Computed values

beta-gallium(III) oxide [C2/m], pair made of Be incorporated on the Ga sublattice and C incorporated on the O sublattice, charge +1, on the O site with 3 Ga at 1.84 to 1.94 Å and the Ga site with 4 O at 1.84 to 1.87 Å, atom: O with 1 C at 1.28 Å and 1 Ga at 1.97 Å, 1.3 Å from the defect; r2SCAN ΔSCF (remark: such values missed their lab check); oxygen 1s core-electron binding energy minus its value at the same site in the defect-free lattice: 2.18 eV; O 1s BE shift referenced to the mean over O sites in the pristine host: 1.96 eV; O 1s BE shift due to initial-state effects, relative to the same lattice site in the pristine bulk: 2.17 eV; screening contribution to the O 1s binding-energy shift with respect to the corresponding site in the pristine crystal: 0.01 eV
amorphous gallium zinc oxide with an atomic Ga:Zn ratio of 1:1, O atom (of a hydroxyl; neighbours Ga at 1.90 Å (which has 5 O), Zn at 2.02 Å (4 O); H at 0.973 Å; 0.97 Å from the defect) at interstitial H (charge +1; as a hydroxyl; nearest metals Ga at 2.4 Å, Ga at 2.4 Å, Zn at 2.5 Å, Zn at 2.6 Å and Zn at 2.9 Å); LAK ΔSCF on r2SCAN geometries (remark: a learned potential made the glass; without the cell's charged background, about 0.2 eV higher per unit of positive charge); ΔBE(O 1s) relative to the O mean in the defect-free film: 1.15 eV
SiO2 on 4H-SiC(1-100), O atom (bonded to 1 C at 1.34 Å and 1 Si at 1.64 Å with an angle of 139°; bonded to the added C; 1.3 Å into the amorphous SiO2 from the interface) at interstitial C (charge -1; spin moment 1 μB; 1.2 Å into the amorphous SiO2 from the interface) in a stack; HSE06 ΔSCF (remark: atoms' shifts narrowly missed their lab check; one small model of the interface; the mean of any spin-split line); change in the same atom's O 1s binding energy on introducing the defect: -0.18 eV
amorphous Ga-Zn oxide (Ga:Zn = 2:1), random atom, defect-free; LAK ΔSCF on r2SCAN geometries (remark: not checked against measurements; a learned potential made the glass); site-averaged oxygen 1s core-electron binding energy shift (ΔCEBE) for the 4 sites bonded to 1 gallium and 3 zinc atoms, relative to the oxygen mean in the defect-free film: 0.01 eV; site-averaged Zn 2p CLS (16 sites, site BE minus mean Zn BE in the defect-free film): -0.06 eV; Zn 2p binding energy minus its mean over Zn atoms in the defect-free film, lowest of 16 sites: -0.33 eV; Zn 2p core-level shift (CLS) from the mean Zn 2p BE of the defect-free film, maximum across 16 sites: 0.47 eV; Zn 2p XPS BE shift variability between sites (1 SD, n = 16): 0.21 eV
amorphous In-Ga-Zn-O (In:Ga:Zn = 1:3:2), O atom (of a hydroxyl; neighbours Ga at 1.87 Å (which has 4 O), In at 2.20 Å (5 O); H at 0.975 Å; 0.97 Å from the defect) at interstitial H (charge +1; as a hydroxyl; nearest metals Ga at 2.4 Å, In at 2.6 Å, Ga at 2.7 Å, Zn at 2.9 Å and Ga at 3.2 Å); HSE06 ΔSCF on r2SCAN geometries (remark: a learned potential made the glass; without the cell's charged background, about 0.2 eV higher per unit of positive charge); ΔBE(O 1s) relative to the O mean in the defect-free film: 1.67 eV
amorphous indium zinc oxide with an atomic In:Zn ratio of 1:1, O atom (of a hydroxyl; neighbours Zn at 2.07 Å (which has 4 O), Zn at 2.07 Å (4 O), Zn at 2.07 Å (4 O); H at 0.987 Å; 0.99 Å from the defect) at interstitial H (charge +1; as a hydroxyl; nearest metals Zn at 2.3 Å, Zn at 2.3 Å, Zn at 2.6 Å, Zn at 2.9 Å and In at 3.0 Å); HSE06 ΔSCF on r2SCAN geometries (remark: a learned potential made the glass; without the cell's charged background, about 0.2 eV higher per unit of positive charge); ΔBE(O 1s) relative to the O mean in the defect-free film: 1.53 eV
amorphous Al2O3 between W(110) electrodes with 6.2 more O per nm², O atom (bonded to 3 Al at 1.78 to 1.92 Å; 2.5 Å from the defect's centre; 3.7 Å into the amorphous Al2O3 from the electrode's outer plane) at an O vacancy (1.4 Å outside the electrode's outer plane) in a stack; LAK ΔSCF on r2SCAN geometries (remark: atoms' shifts narrowly missed their lab check; one small model of the interface; the stack has a lower, rebuilt form; the shift's zero is unsure by a few tenths of an eV); O 1s core-level shift (CLS) referenced to the average binding energy 3 to 5.5 Å from the metal in amorphous Al2O3 with the defect absent: -0.04 eV
amorphous In-Zn oxide (In:Zn = 1:5), O atom (of a hydroxyl; neighbours Zn at 2.01 Å (which has 4 O), Zn at 2.10 Å (5 O), Zn at 2.11 Å (4 O); H at 0.974 Å; 0.97 Å from the defect) at interstitial H (charge -1; as a hydroxyl; nearest metals Zn at 2.4 Å, Zn at 2.4 Å, Zn at 2.6 Å, Zn at 2.8 Å and In at 2.9 Å); r2SCAN ΔSCF (remark: a learned potential made the glass; it may ionize in a larger cell; metals trap two of the electrons, and in HSE06 such forms are almost never as stable as charge +1; without the cell's charged background, about 0.2 eV higher per unit of positive charge); ΔBE(O 1s) relative to the O mean in the defect-free film: 1.73 eV
ordered Hf0.5Zr0.5O2 [Pc], pair made of La incorporated on the Hf sublattice and Ti incorporated on the Hf sublattice, polar orthorhombic phase, Hf and Zr in alternate (001) planes, charge -1, atom: O with 1 Ti at 1.81 Å, 1 Zr at 2.22 Å and 1 La at 2.44 Å, 1.8 Å from the defect; r2SCAN ΔSCF (remark: such values missed their lab check); oxygen 1s core-electron binding energy minus its value at the same site in the defect-free lattice: -0.19 eV; O 1s BE shift referenced to the mean over O sites in the pristine host: -0.41 eV; O 1s BE shift due to initial-state effects, relative to the same lattice site in the pristine bulk: 0.17 eV; screening contribution to the O 1s binding-energy shift with respect to the corresponding site in the pristine crystal: -0.36 eV
amorphous In-Ga-Zn-O (In:Ga:Zn = 1:4:1), O atom (neighbours Ga at 1.81 Å (which has 4 O), Zn at 1.89 Å (4 O), Zn at 1.98 Å (5 O)), melt-quench model no. 5, without defects; r2SCAN ΔSCF (remark: not checked against measurements; a learned potential made the glass); ΔBE(O 1s) relative to the O mean in the defect-free film: -0.36 eV
a-InGaZnO4 (cooling rate 3 K/ps), O atom (of a hydroxyl; neighbours Ga at 1.83 Å (which has 4 O), Zn at 1.97 Å (5 O); H at 1.002 Å; 1.0 Å from the defect) at interstitial H (charge -1; as a hydroxyl; nearest metals Ga at 2.4 Å, Zn at 2.4 Å, In at 2.5 Å, In at 2.8 Å and Ga at 3.3 Å); HSE06 ΔSCF on r2SCAN geometries (remark: a learned potential made the glass; it may ionize in a larger cell; metals trap two of the electrons, and in HSE06 such forms are almost never as stable as charge +1; includes a lasting rearrangement of the glass; without the cell's charged background, about 0.2 eV higher per unit of positive charge); ΔBE(O 1s) relative to the O mean in the defect-free film: 1.39 eV
amorphous In-Ga oxide (In:Ga = 1:2), O atom (neighbours In at 2.11 Å (which has 5 O), Ga at 2.14 Å (5 O), In at 2.18 Å (6 O), In at 2.19 Å (5 O)), defect-free, quenched sample 5; HSE06 ΔSCF on r2SCAN geometries (remark: not checked against measurements; a learned potential made the glass); ΔBE(O 1s) relative to the O mean in the defect-free film: 0.05 eV